[ωB97M(2) with measured sublimation enthalpies and rev-vdW-DF2's formation energy of the solid] reaction W(CO)6(g) + 4 SiH3Cl(g) → WSi2(s) + 2 SiCl2(g) + 6 CO(g) + 6 H2(g) (remark: the same calculation in ωB97M-V missed its lab check): reaction enthalpy at 298 K = 5.00 eV